Calculated properties

1. ordered Hf$_{0.5}$Zr$_{0.5}$O$_{2}$ [No. 7], complex of titanium replacing hafnium and carbon replacing oxygen, polar orthorhombic phase, Hf and Zr in alternate (001) planes, charge -2, at a 4-fold site of O, C1 symmetry, local vibrational mode: the only one, mainly a stretch of Ti-C: PBEsol at r2SCAN's lattice (remark: its lab check passed, but had no case like this) harmonic wavenumber 845 cm-1
2. hydroxylated α-Al$_{2}$O$_{3}$(0001) slab carrying 15.3 bridging OH groups per square nanometre, reaction O-Zr(NEtMe)3* + H2O → O-Zr(NEtMe)2(OH)* + HNEtMe (co-reactant's ligand exchange; following O-H* + Zr(NEtMe)4 → O-Zr(NEtMe)3* + HNEtMe; the grafted Zr is bonded to one O and two OH of the surface), 1.37 nm² supercell: r2SCAN+rVV10 highest occupied level of the slab (before the step, relative to vacuum) -4.56 eV, lowest unoccupied level of the slab (before the step, relative to vacuum) -0.84 eV, highest occupied level of the slab (after the step, with any gaseous product gone, relative to vacuum) -4.72 eV, lowest unoccupied level of the slab (after the step, with any gaseous product gone, relative to vacuum) -1.06 eV
3. 3-atom Ni cluster on bare C54-TiSi$_{2}$(001), best structure found, including reacted configurations: RPBE (remark: the same calculation in r2SCAN+rVV10 missed its lab check; may include a change of the surface itself; it reacts with the surface, and a lower structure may well be missing; the thin slab distorts; the surface is metastable, as it has a lower form) binding energy per atom against isolated adatoms (positive if bound) 0.17 eV, energy per atom relative to the bulk metal -0.74 eV, binding energy per atom against free atoms (positive if bound) 4.88 eV
4. amorphous InGaZnO4 (cooled at 270 K/ps), O atom (neighbours Ga at 1.82 Å (which has 4 O), Zn at 1.95 Å (4 O), In at 2.09 Å (3 O); 2.6 Å from the defect) at an O vacancy (charge 0; the missing O was bonded to 1 In and 3 Zn; nearest metals In at 1.4 Å, Zn at 1.7 Å, Zn at 2.1 Å, Zn at 2.4 Å and Ga at 3.7 Å), 1 eV broadening, energy scale calibrated to ZnO's measured peak: LAK with a full core hole on r2SCAN geometries (remark: such values missed their lab check; a learned potential made the glass) onset of the O K-edge absorption (where the cross-section reaches 0.25 Mb) 531.76 eV, centroid of the O K-edge absorption (over 528 to 548 eV) 538.59 eV, peak energy of the O K-edge absorption (1st of 3 peaks) 534.9 eV, peak energy of the O K-edge absorption (2nd of 3 peaks) 541.6 eV, peak energy of the O K-edge absorption (3rd of 3 peaks) 546.6 eV
5. β-Si$_{3}$N$_{4}$(10$\bar{1}$0) with NH$_{2}$ and NH coverages of 4.5 and 4.5 nm⁻², band of the Si-N stretch of NH2 bonded to Si (mixed with the motion of the slab's own bonds; 6 modes per cell) at the reacting site before the step N-H* + HfCl4 → N-HfCl3* + HCl, cell area 1.3 nm²: r2SCAN+rVV10 (remark: such values missed their lab check in r2SCAN+rVV10) harmonic wavenumber (intensity-weighted mean) 863 cm-1, harmonic wavenumber with D in place of H 832 cm-1
6. Pt [No. 225], non-close-packed step running along [11$\bar{2}$] on the (111) surface, stepped (465) face without reconstruction, monolayer steps, 13.8 Å terrace width, 11-coordinate Pt atom counting bonds up to 3.32 Å: DFT-PBEsol outward displacement from the bulk site (normal to the vicinal surface) 0.13 Å, mean change in its bond lengths from the bulk 0.9 %, centre of its occupied d states (relative to the Fermi level) -3.02 eV
7. gas-phase dissociative electron attachment e⁻ + MnCp(CO)(NH3) → MnCp(CO)⁻ + NH3: B2GP-PLYP-D3(BJ)//ωB97X-D3(BJ) (remark: not checked against measurements; a ground state's spin is unsure; spin-contaminated) thermochemical threshold energy at 0 K 0.00 eV
8. O interstitial near the amorphous ZrO$_{2}$/amorphous Al$_{2}$O$_{3}$ interface, in amorphous ZrO$_{2}$, 2.7 Å away from interface 1, relaxed coordination 1 × Al + 1 × O in charge state +2 and 3 × Al in charge state -2: DFT-HSE06 (remark: one site in one model; the defect moves or rebonds away from this site; its depth differs with its charge) net spin moment (charge state +2) 0.00 μB, length of the O atom's shortest bond, to O (charge state +2) 1.364 Å, intrinsic atomic orbital (IAO) charge of the O atom (charge state +2) -0.41 e
9. indium phosphide (InP) [No. 216], ordered Mg-for-In substitution (1 per 8 In sites), neutral In$_{7}$MgP$_{8}$ supercell, space group F$\bar{4}$3m, (111)[11$\bar{2}$] shear, all other stress components relaxed: DFT-r2SCAN strain energy (at 38.5% shear strain) 165.3 meV/atom, strain energy (at 40.2% shear strain) 176.3 meV/atom, strain energy (at 42% shear strain) 186.8 meV/atom
10. bare Ti(0001), surface Ti atom (bonded to 9 Ti, and to Co of the adsorbate; level with the adsorbate-free surface's top heavy atom) beside the adsorbed product of the step CoCp(CO)2 → Co(C5H5)(CO)* + CO*, coverage 0.84 per nm²: PBEsol ΔSCF on r2SCAN+rVV10 geometries (remark: its lab check passed, but had no case like this; the product may have lower forms) core-level Ti 2p3/2 binding energy (from the Fermi level, calibrated to one measured line) 453.67 eV, core-level Ti 2p3/2 binding-energy shift (relative to the substrate's own line) -0.07 eV
11. ruthenium silicide (RuSi) [No. 221], randomly distributed Cl_Si substitutional defects, concentration 12% on the silicon sublattice, 6.1 per 100 sites overall: LDA on PBEsol geometries density of states at the Fermi level 0.32 states/(eV atom)
12. third transition state (TS3) on the pathway in which HF$_{2}$⁻ attacks Hf(OH)F$_{2}$-OHf(OH)$_{3}$ (a cluster representing HfO$_{2}$) in water and cleaves its Hf–O bond, 3 further explicit waters, etchant at 1 mol/L, a path on which the metal first binds the new group; at this point: Hf-O breaks: ωB97M-V/SMD//B3LYP-D4 Hf-O Wiberg bond order (bond to the leaving group) 0.14, intrinsic atomic orbital charge on the central Hf 1.85 e, intrinsic atomic orbital charge on the leaving O -0.85 e
13. α-cristobalite SiO$_{2}$(101) terminated by 4.9 non-geminal single silanol groups per nm², reaction O-Ni(dmamp)* + H2O → O-Ni(OH)* + Hdmamp (co-reactant's ligand exchange; following O-H* + Ni(dmamp)2 → O-Ni(dmamp)* + Hdmamp; the grafted Ni is bonded to one O and one OH of the surface; dmamp = 1-dimethylamino-2-methyl-2-propoxo), 1.63 nm² surface cell: r2SCAN+rVV10 (remark: not checked against measurements; its electronic state is in doubt; the reference surface isn't in its lowest form; the reference surface relaxed to a lower form) adsorption energy before reaction (negative if bound) -0.47 eV, reaction energy (from the separated reactants to the separated products) 1.36 eV, reaction energy (from the separated reactants to the separated products, at the best site found) 1.08 eV, reaction energy (from the separated reactants to the adsorbed products, before desorption) -0.24 eV
14. reaction MoH2(EtCp)2* → MoH2(cyclo[C(CH2CH2)CHCHCHCH])(EtCp)* + H* on Mo(110) precovered with 1.7 (EtCp) per nm², surface cell area 1.75 nm²: harmonic transition-state theory on RPBE//rev-vdW-DF2 (remark: may be too fast, as any rise to the separated fragments isn't counted) log10 of the reaction probability per collision from the gas (300 °C, if the layer doesn't block it) -16.0
15. zircon (ZrSiO$_{4}$), complex of a missing zirconium atom and fluorine replacing oxygen, charge -1, atom: O with 1 O at 1.49 Å and 1 Si at 1.70 Å, 1.9 Å from the defect: HSE06 ΔSCF on r2SCAN geometries (remark: such values missed their lab check) core-level O 1s binding-energy shift (relative to the perfect crystal) 1.97 eV
16. polar orthorhombic (Pca21) Hf$_{0.5}$Zr$_{0.5}$O$_{2}$ with Al on 6.25% of the cation sites and compensating vacancies on 1.56% of the O sites, (001)-oriented film at +1% biaxial strain, single Hf$_{15}$Zr$_{15}$Al$_{2}$O$_{63}$ special quasirandom structure, lowest unconstrained polarization-switching path found for 32 formula units: HSE06 on r2SCAN+rVV10 geometries computed band gap (at the transition state) 5.0 eV
17. amorphous Ga-Zn mixed oxide with a molar Ga-to-Zn ratio of 2:1, O atom (bonded to 2 Ga and 1 Zn; 2.32 Å from the defect) at an O vacancy with one H 2.3 Å away (charge -1; as H on metal; the missing O was bonded to 2 Ga and 1 Zn; the metals nearest to the vacant site are Zn at 1.2 Å, Ga at 1.7 Å, Ga at 2.5 Å, Ga at 3.0 Å and Ga at 3.1 Å): DFT-r2SCAN (remark: such values missed their lab check; a learned potential made the glass; metals trap two of the electrons; the sign means little, as η is near 1) quadrupole coupling C_Q of ¹⁷O 4.71 MHz, field-gradient asymmetry η 0.97
18. amorphous phase of CaMgSi$_{2}$O$_{6}$, reaction Si-O + NH3 → Si-NH2 + H-O of one molecule with one Si-O bond, at one typical 1.68 Å bond of the attacked SiO4 unit, leaving O shared by 2 Si and 1 Ca, its other bonds at 89° and 124° to this one: PBE0-D3(BJ) on r2SCAN+rVV10 geometries (remark: not checked against measurements; a learned potential made the glass; other bonds change too; the search is unsure in glasses with a metal; includes a lasting rearrangement of the glass) energy of the molecule beside the bond before it reacts (relative to the free gas and the empty glass) 1.51 eV
19. non-polar orthorhombic (Pbcn) HfO2 with C on 3.12% of the anion sites and compensating vacancies on 3.12% of the O sites, relaxed lattice, Hf$_{32}$C$_{2}$O$_{60}$ simulation cell: HSE06 on r2SCAN+rVV10 geometries (remark: not checked against measurements) energy relative to the polar Pca21 phase 36.3 meV per formula unit
20. MoCl$_{4}$-then-SiH$_{3}$CH$_{3}$ thermal ALD of MoSi$_{2}$ on Mo/Si-terminated tetragonal MoSi$_{2}$ (110), doses: 10 Pa for 2 s then 100 Pa for 10 s, with 5 s purges: a mean-field microkinetic model on optB88-vdW//rev-vdW-DF2 (worse than guessing on published processes) (remark: this model missed its lab check; saturation is unsure, as dense layers rebuild the surface; no growth of MoSi2, with solid C favoured; that may be false, as this functional puts deposition too far uphill) net Mo growth per cycle (100 °C) 0.00 atoms/nm², net Si growth per cycle (100 °C) 0.00 atoms/nm², net Mo growth per cycle (200 °C) 0.00 atoms/nm², net Si growth per cycle (200 °C) 0.00 atoms/nm², net Mo growth per cycle (300 °C) 0.00 atoms/nm², net Si growth per cycle (300 °C) 0.00 atoms/nm²
21. gallium nitride (GaN), complex of fluorine in an interstitial position and arsenic replacing nitrogen, charge 0, spin 1/2, about Cs symmetry, nucleus: N with 4 Ga at 1.92 to 1.98 Å, 3.17 Å from the atom with the most spin: r2SCAN on HSE06 geometries (remark: this charge is never the stable one) quadrupole coupling eQVzz/h of ¹⁴N 0.46 MHz, net spin on the atom (in its Voronoi cell) 0.105 electrons
22. InSb:C (F-43m, N_C = 9.0×10²⁰ cm⁻³, 6.25% of Sb sites), non-SOC calculation, ordered array of charge-neutral dopants, undoped r2SCAN+rVV10 cell parameters: HSE06 on r2SCAN geometries (remark: not checked against measurements; the doped cell's gap is inverted) shift of the valence band edge on doping (aligned at the host's cores) 0.048 eV, spectral weight kept by the valence band edge 93 %, share of the valence band edge on C 2.3 %, shift of the conduction band edge on doping (aligned at the host's cores) -0.322 eV, spectral weight kept by the conduction band edge 89 %, share of the conduction band edge on C 4.1 %
23. first saddle point for aqueous F⁻ etching of the Si-N bond of Si(NH$_{2}$)$_{3}$-NH$_{2}$, modelling silicon nitride, 2 further explicit waters, etchant at 1 mol/L, associative path; at this point: Si-F forms: ωB97M-V/SMD//B3LYP-D4 Si-N Wiberg bond order (bond to the leaving group) 0.78, intrinsic atomic orbital charge on the central Si 1.72 e, intrinsic atomic orbital charge on the leaving N -1.05 e, Si-F Wiberg bond order (forming bond) 0.18
24. perovskite BaTiO3 with 1 Al for Ti and 1 Nb for Ti in 8 formula units, lowest arrangement found, stress-free, space group Cm, pseudocubic axes a ≤ b ≤ c: PBEsol on r2SCAN+rVV10 geometries (remark: not checked against measurements) mean Born effective charge of Nb along a 8.10 e, mean Born effective charge of Nb along b 8.10 e, mean Born effective charge of Nb along c 6.29 e, mean Born effective charge of Al along a 4.18 e, mean Born effective charge of Al along b 4.18 e, mean Born effective charge of Al along c 4.18 e
25. CuAl2 [I4/mcm], Y on Al's site: PBEsol on r2SCAN geometries (remark: not checked against measurements) solution energy (against bulk Y and bulk Al) -0.53 eV
26. bare monoclinic HfO2(001), surface O atom (bonded to 2 Hf, and to C of the adsorbate; 0.1 Å above the adsorbate-free surface's top heavy atom; O-Hf 2.41 to 2.43 Å, O-adsorbate C 1.24 Å) beside reacted hexafluorobutadiene (split into C4F4 (on Hf and O) and 2 × F (on Hf)), coverage 0.95 per nm²: r2SCAN on r2SCAN+rVV10 geometries (remark: the surface is metastable, as it has a lower form; other products may be lower) Bader charge of O (ground state) -1.25 e
27. polar orthorhombic (Pca21) Hf$_{0.5}$Zr$_{0.5}$O$_{2}$ with Zn on 3.12% of the cation sites and compensating vacancies on 1.56% of the O sites, in-plane lattice fixed to the polar phase's (111) plane at -2% biaxial strain, most stable orientation of this phase, one Zr$_{16}$Hf$_{15}$ZnO$_{63}$ special quasirandom structure: DFT-r2SCAN (remark: not checked against measurements) shortest edge of the pseudocubic cell 5.021 Å, middle edge of the pseudocubic cell 5.058 Å, longest edge of the pseudocubic cell 5.217 Å
28. SiH$_{2}$I$_{2}$ on the unpassivated (10$\bar{1}$0) face of wurtzite ZnO, molecularly adsorbed at 0.75 per nm²: r2SCAN+rVV10 (remark: not checked against measurements; at best metastable, as a reacted form is lower in r2SCAN+rVV10) adsorption energy (negative if bound) -1.10 eV
29. Ga$_{2}$O$_{3}$ (amorphous), Ga atom (bonded to 4 O; 2.32 Å from the defect) at interstitial H (charge -1; as a hydroxyl; nearest metals Ga at 2.3 Å, Ga at 2.3 Å, Ga at 2.4 Å, Ga at 2.5 Å and Ga at 2.9 Å): LAK on r2SCAN geometries (remark: such values missed their lab check; a learned potential made the glass; metals trap two of the electrons; includes a lasting rearrangement of the glass) quadrupole coupling C_Q of ⁷¹Ga -28.1 MHz
30. the transition state of the gas-phase ligand exchange BBr2CH3 + Al(CH3)3 → BBr(CH3)2 + Al(CH3)2Br, singlet path: ωB97X-D3(BJ) Al-Br distance (forming bond) 2.61 Å, Al-Br Mayer bond order (forming bond) 0.35
31. parallel two-layer GaSe with the top layer sliding from BccB to CaaC over an AbbA bottom layer, biaxially strained by +4%, stacking written from the bottom layer up, anion sites capitalized: r2SCAN+rVV10 (remark: not checked against measurements; the shear stress is rough) peak interlayer shear stress 294 MPa
32. reaction Ni(tmeda)Cl2* → NiCl2* + tmeda* on Al/Ni-terminated NiAl(110) precovered with 11.0 H per nm², 1.64 nm² cell, tmeda: tetramethylethylenediamine: harmonic transition-state theory on r2SCAN+rVV10//rev-vdW-DF2 (remark: the same calculation in rev-vdW-DF2 missed its lab check on clean surfaces' barriers; only an estimate, as no saddle converged; may be too fast, as any rise to the separated fragments isn't counted; may be bound too weakly, as this method favours another spin) log10 of the forward rate constant in s⁻¹ (200 °C) 5.7, log10 of the forward rate constant in s⁻¹ (300 °C) 7.0, log10 of the forward rate constant in s⁻¹ (400 °C) 7.9